{"formula": "interstitial H at the Σ3 (111)[1-10] symmetric tilt grain boundary in diamond-cubic Si", "case": "most stable interstitial site, charge +1, one solute atom per 1.16 nm²", "xc": "DFT-r2SCAN", "remark": "not checked against measurements; no finite-size charge correction", "energy of the segregated solute minus that of the solute on an interstitial site in bulk Si [eV]": -0.08}